ScAl7N8 (Cm, #8), Pd_Al center, ordered compound, not a random alloy, Wyckoff site 2a, 4 × N at d_avg = 1.91 Å by r2SCAN with HSE06 band edges (remark: less sure for a partly filled d or f shell; the host's gap may be too narrow) => charge-state transition level (1+/2+) referenced to the VBM 0.83 eV, charge-state transition level (1+/2+) under the CBM 4.51 eV, charge-state transition level (0/1+) referenced to the VBM 1.58 eV, charge-state transition level (0/1+) under the CBM 3.76 eV, charge-state transition level (1−/0) referenced to the VBM 2.41 eV, charge-state transition level (1−/0) under the CBM 2.93 eV
gaseous PbF3, name: lead trifluoride by binary-encounter-Bethe (BEB) theory on G0W0 levels//ωB97X-D3(BJ) (remark: not checked against measurements; too low, as an outer core shell is left out) => electron energy at which the ionization cross section peaks 100 eV
Ti substituting for Co at the coincidence interface of Si-terminated CoSi2(111) with Si-terminated 3C-SiC(111), 1.10 nm² of interface per solute atom, surface cell ratio 9:13, relative rotation 13.9°, residual SiC strain 1.5% / 1.5% by PBEsol (remark: the same calculation in r2SCAN missed its lab check; an idealized interface, with no sites tried inside the SiC; may depend strongly on the coverage) => ΔW_sep per solute atom (Rice-Wang), solute on the CoSi2 fracture surface, negative for embrittlement 0.15 eV
NbB2 (P6/mmm), Ir on Nb's site by RPBE on r2SCAN geometries (remark: not checked against measurements) => defect formation energy of dissolved Ir, chemical potentials fixed by bulk Ir and bulk Nb 3.36 eV
Ir(111) + 1/4 ML O (fcc hollows, 2×2), band of the antisymmetric Ru-C stretch of CH bonded to two C and Ru (mixed with the skeletal bend at Ru bonded to 10 C; skeletal bend at C bonded to three C and Ru; the higher in wavenumber of 2 such; one mode per cell) at the reacting site after the step Ru(EtCp)2 → C14H17Ru* + H* (Ru(EtCp)2 dissociates at a C-H bond of an ethyl's CH3), slab model with a cell area of 1.0 nm² by rev-vdW-DF2 (remark: not checked against measurements; the product may have lower forms) => out-of-plane IR intensity per cell 1.0 km/mol
silicon-I, nearest-neighbor In_Si–Au_Si pair, charge -1, spin 1/2, about Cs symmetry, nucleus: Si with 4 Si at 2.35 to 2.37 Å, 2.36 Å from the atom with the most spin, mean of 2 alike by r2SCAN on HSE06 geometries (remark: the isotropic part lacks core polarization) => Si-29 contact hyperfine constant -15.6 MHz, anisotropic ²⁹Si hyperfine constant b (A∥ = a + 2b) -3.38 MHz
a-Ga2O3, Ga atom (bonded to 5 O at 1.88 to 2.25 Å), defect-free quenched configuration #8 by HSE06 on r2SCAN geometries (remark: such values missed their lab check; a learned potential made the glass) => NQCC C_Q for Ga-71 23.2 MHz
amorphous In-Ga-Zn-O (In:Ga:Zn = 10:1:1), O atom (bonded to 3 In and 1 Zn; 3.32 Å from the defect) at an O vacancy with one H 2.6 Å away (charge -1; as H on metal; the missing O was bonded to 3 In; the metals nearest to the vacant site are In at 1.9 Å, In at 2.2 Å, In at 2.3 Å, In at 2.9 Å and Zn at 3.2 Å) by r2SCAN (remark: such values missed their lab check; a learned potential made the glass; it may ionize in a larger cell; metals trap two of the electrons, and in HSE06 such forms are almost never as stable as charge +1) => oxygen-17 quadrupolar coupling C_Q 1.66 MHz, quadrupole asymmetry parameter η 0.50
monoclinic HfO2 (P21/c), Sc on Hf's site next to a vacancy of O, in its lowest form at each charge by DD-r2SCAN (remark: its two charges lie on unlike sites or axes; not checked against measurements) => charge-state transition level (1−/0) referenced to the VBM 5.09 eV, pressure coefficient of ε(0/-1) − E_V 6 meV/GPa, d(E_C − E_T)/dp, 0/-1 level 1 meV/GPa
aqueous conversion of [Ce(SO4)(OH)(H2O)7]⁺ (tricapped trigonal prismatic, singlet, ligand bound by 1 sulfuryl O) to [Ce(SO4)(OH)(H2O)6]⁺ (dodecahedral, singlet, ligand bound by 1 sulfuryl O), balanced by liquid water; ligand, in any protonation state: sulfate by r2SCAN-D4/SMD//B3LYP-D4 with no outer waters (remark: not checked against measurements) => standard-state Gibbs free energy change (25 °C) -9.3 kJ mol⁻¹
clean Al(111) surface, C atom (in CH3; bonded to 3 H, and to Al of the surface) of the adsorbed product of the step AlMe3 → AlMe2* + Me*, coverage = 0.91/nm2 by RPBE ΔSCF on r2SCAN+rVV10 geometries (remark: not checked against measurements; the product may have lower forms) => vacuum-referenced C 1s BE shift (adsorbate-free substrate's work function added) from the vapor-phase AlMe3 value for C with bonds to 3 H and Al -2.32 eV
bare non-crystalline Al2O3, Si atom (in C3H9Si; bonded to 3 C, and to O of the surface) of reacted SiMe3Cl (split into C3H9Si (on O) and Cl (on Al)), coverage = 0.90/nm2 by r2SCAN ΔSCF on r2SCAN+rVV10 geometries (remark: its lab check passed, but had no case like this; one small patch, and a learned potential made the glass; other products may be lower) => binding energy E_b of the silicon 2p3/2 level with respect to the vacuum level of the surface without adsorbates (calibrated to one measured line) 106.65 eV